{"formula": "(100)-oriented orthorhombic magnesium silicon nitride surface", "sg": "Pna21, No. 33", "case": "10.6 Å slab", "xc": "DFT (PBE)", "CBM depth below vacuum [eV]": 2.64}
{"formula": "PdPtTeSeS2", "case": "isolated sheet", "xc": "DFT (PBE)", "remark": "doubtful", "CBM depth below vacuum [eV]": 3.75}